Crystal & Symmetry & Theory & Surface formation energy [J/m2] \\
\hline
orthorhombic Mn4CsAsTe3(110) & Amm2, no. 38 & r2SCAN+rVV10 & 0.59 \\